At the the study of adsorption in BEEF-vdW (on RPBE's structures) level, a (001)-oriented epsilon-Ag3Sn surface shows a σ_BEEF-vdW(ΔE_ads(S)) of 0.13 eV.